Simulation summary

Formula	Symmetry	Case	Theory	Remark	Result
Ti5Si3	P63/mcm, No. 193	O at a vacancy trap on the Si sublattice, oxygen absorbed from gaseous O2 at a site bordered by 3 Ti, counting the cost of creating the vacancy by moving one Si to its elemental phase	r2SCAN+rVV10 on rescaled r2SCAN geometries	not checked against measurements; a site further from the vacancy may bind it more	energy of solution ΔE_sol (ZPE not included) -0.89 eV; zero-point-corrected dissolution energy (zero-point term from r²SCAN) -0.88 eV
amorphous C96H54 (a-C:H, [H] = 36 at.%)	-	one CO molecule, lowest-energy solute site in one amorphous cell, centred 2.67 Å from the nearest atom of the solute-free host, minimum solute–host separation r(O–H) = 2.52 Å	r2SCAN on r2SCAN+rVV10 geometries	not checked against measurements; the glass is a bond-switching model; for the intact gas, which may also react with the glass	energy of solution from the gas phase (negative if energetically favourable) -0.10 eV
TiN	Fm-3m, No. 225	I at a vacancy trap on the Ti sublattice, I coordinated by 6 N and 4 Ti, vacancy formation energy included, I referenced to I2 gas and removed Ti to elemental Ti	r2SCAN+rVV10 on rescaled r2SCAN geometries	not checked against measurements	energy of solution ΔE_sol (ZPE not included) 13.13 eV; zero-point-corrected dissolution energy (zero-point term from r²SCAN) 13.16 eV
Si22C22O33H66 supercell representing low-k OSG (SiCOH) with one terminal methyl per Si	-	one Ne atom, lowest-energy solute site in one amorphous cell, centred 2.54 Å from the nearest atom of the solute-free host, minimum solute–host separation r(Ne–H) = 2.61 Å	r2SCAN+rVV10	not checked against measurements; the glass is a bond-switching model	energy of solution from the gas phase (negative if energetically favourable) -0.12 eV; change in zero-point energy on dissolution 0.01 eV